DFT results

Formula & Symmetry & System & Method & Result \\
\hline
Hf4TaNb3O18 & P1 & non-spin-polarized & r2SCAN+rVV10 & D_calc 9.16 g/cc \\
MgTi2O2(PO4)2 & P21/c & - & DFT (r2SCAN) & D_calc 3.27 g/cc; energy above the convex hull of competing phases -12 meV atom⁻¹; cohesive energy of the solid 6.01 eV atom⁻¹ \\
KCuRuF7 & C2/c & - & DFT (r2SCAN) & magnetic moment per atom 0.00 μB/atom \\
H3B7O9 & C2 & - & DFT-PBE & D_calc 0.74 g/cc; cohesive energy of the solid 5.99 eV atom⁻¹ \\
L12 Co3Pd & - & - & DFT (r2SCAN) & magnetic moment per atom 1.52 μB/atom \\
ThGaAl & P63/mmc & - & DFT (r2SCAN) & D_calc 8.01 g/cc; energy above the convex hull of competing phases -11 meV atom⁻¹; cohesive energy of the solid 4.77 eV atom⁻¹; DOS at EF 0.20 per eV per atom \\
RbLuHfO4 & P21/m & - & hybrid DFT (HSE06) & volume per atom 18.1 Å³/atom \\
CsMnFeTe3 & C2221 & - & r2SCAN+rVV10 & maximum on-site magnetic moment 3.96 Bohr magnetons; volume magnetization μ0M 0.00 T; energy of the lowest non-ferromagnetic order relative to the ferromagnetic state -364 meV per magnetic atom \\
NiTcF6 & Pn-3 & - & r2SCAN+U & maximum on-site magnetic moment 1.75 Bohr magnetons; volume magnetization μ0M 0.11 T; energy of the lowest non-ferromagnetic order relative to the ferromagnetic state -9 meV per magnetic atom \\
AgSi2P3 & Imm2 & - & DFT (r2SCAN) & magnetic moment per atom 0.00 μB/atom \\
Ta3WB3 & Cmcm & - & DFT-PBE & volume per atom 12.2 Å³/atom \\
cesium strontium chloride (CsSrCl3) & R-3c & - & hybrid DFT (HSE06) & calculated VBM–CBM gap 6.61 eV \\
CsNi3F12 & P-1 & - & r2SCAN+U & volume per atom 13.8 Å³/atom \\
KCoO2 & I-42d & - & r2SCAN+U+rVV10 & formation energy per atom -1.40 eV atom⁻¹ \\
CdUF6 & P21/m & - & DFT (r2SCAN) & volume per atom 12.8 Å³/atom \\
KCaSb & F-43m & - & DFT (r2SCAN) & calculated VBM–CBM gap 1.91 eV \\